Simulation summary

Crystal & Space group & Functional & Remark & Result \\
\hline
hexagonal LiZnSb & P63mc & r2SCAN meta-GGA & signs depend on the cell's orientation & second-order nonlinear coefficient d33 -409 pm/V; second-order nonlinear coefficient d31 42.7 pm/V \\
irarsite (IrAsS) & No. 198 & r2SCAN meta-GGA & signs depend on the cell's orientation & second-order nonlinear coefficient d14 -2.95 pm/V \\